Computed values

Within HSE, the (110) face of ScPd₅Zn₄ in P4/mmm (t_film = 6.7 Å) is found to have a DOS within ~0.2 eV of EF of 0.280 states/eV per atom.
Within r²SCAN+rVV10, the (100) face of Ti₆CN₃ in P2₁/m (t_film = 8.0 Å) is found to have a DOS within ~0.2 eV of EF of 0.495 states/eV per atom.
Within mBEEF, LaPdCuSn₂ in P2₁/m is found to have a DOS within ~0.2 eV of EF of 0.442 states/eV per atom.
Within GGA-PBEsol, the (100) face of Ti₃Au₄Al in I4/mmm (t_film = 8.8 Å) is found to have a DOS within ~0.2 eV of EF of 0.919 states/eV per atom, a spin polarisation of the electronic states near the Fermi level of 9.32 % and a largest on-site spin moment of 0.957 Bohr magnetons.
The (112̄0) face of Sc₂InS in R3̄m (t_film = 3.5 Å) was studied in r²SCAN+D3(BJ), where its DOS within ~0.2 eV of EF equals 0.959 states/eV per atom.
Within r²SCAN, the (111) surface of Y6In2N in Fm-3m (11.1 Å film) is found to have a DOS within ~0.2 eV of EF of 1.067 states/eV per atom.
The (101) surface of Mg5Pt3 in I4/mcm (11.7 Å film) was studied in rMS-RPBEl (remark: doubtful), where its DOS within ~0.2 eV of EF equals 0.425 states/eV per atom.
Within HISS, the (010) surface of LaYIrGa in Amm2 (4.2 Å film) is found to have a DOS within ~0.2 eV of EF of 0.508 states/eV per atom.
Within GGA-PBEsol, the (112̄0) face of Sr₂PdCuAs₂ in P6̄m2 (t_film = 4.2 Å) (remark: doubtful) is found to have a DOS within ~0.2 eV of EF of 0.889 states/eV per atom.
YbCdSn in P6̄2m was studied in r²SCAN+SOC, where its DOS within ~0.2 eV of EF equals 3.198 states/eV per atom.
ZrRh₅In₄ in P4/mmm was studied in HSE, where its DOS within ~0.2 eV of EF equals 0.351 states/eV per atom.
Sc₂ZrGa₂ in P4/mbm was studied in r²SCAN+SOC, where its DOS within ~0.2 eV of EF equals 1.141 states/eV per atom.
Within r²SCAN, the (101) surface of Ta4VGe3 in I4/mcm (11.1 Å film) is found to have a DOS within ~0.2 eV of EF of 0.484 states/eV per atom.
Within GGA-PBEsol, the (101̄1) face of Rh₂Co₃ in R3̄m (t_film = 11.2 Å) is found to have a DOS within ~0.2 eV of EF of 1.376 states/eV per atom, a spin polarisation of the electronic states near the Fermi level of -27.55 % and a largest on-site spin moment of 1.923 Bohr magnetons.
CaNiAsN in P4/nmm was studied in LDA, where its DOS within ~0.2 eV of EF equals 0.439 states/eV per atom.
Within r²SCAN+SOC, the (11-20) surface of TaW3N4 in P-6m2 (7.2 Å film) is found to have a DOS within ~0.2 eV of EF of 0.399 states/eV per atom.
The (010) surface of Ca6O5F in C2/m (10.1 Å film) was studied in GGA-PBEsol, where its DOS within ~0.2 eV of EF equals 0.185 states/eV per atom.
The (100) face of Au₃Cu in I4/mmm (t_film = 9.9 Å) was studied in GGA-PBEsol, where its DOS within ~0.2 eV of EF equals 0.261 states/eV per atom.
Within HSE, the (100) face of BaMgAgGe₂ in I4̄m2 (t_film = 9.0 Å) is found to have a DOS within ~0.2 eV of EF of 0.352 states/eV per atom.
Within r²SCAN+D3(BJ), the (100) face of Cu₈In in I4/mmm (t_film = 15.5 Å) (remark: doubtful) is found to have a DOS within ~0.2 eV of EF of 0.344 states/eV per atom.
Li₂UN₂ in P3̄m1 was studied in GGA-PBEsol, where its DOS within ~0.2 eV of EF equals 0.756 states/eV per atom, its spin polarisation of the electronic states near the Fermi level equals 44.28 % and its largest on-site spin moment equals 1.257 Bohr magnetons.
A (110) film of RuIr8 (about 12 Å thick ({100} on the underlying cubic axes), with Au for the outermost Ir) was studied in GGA-PBEsol, where its DOS within ~0.2 eV of EF equals 1.025 states/eV per atom.
Within MGGAC, the (100) face of CaPdPtGe₂ in I4̄m2 (t_film = 6.4 Å) is found to have a DOS within ~0.2 eV of EF of 0.394 states/eV per atom.
The (100) face of iron monoboride in Cmcm (t_film = 5.7 Å) was studied in HSE, where its DOS within ~0.2 eV of EF equals 0.286 states/eV per atom, its spin polarisation of the electronic states near the Fermi level equals -24.45 % and its largest on-site spin moment equals 2.772 Bohr magnetons.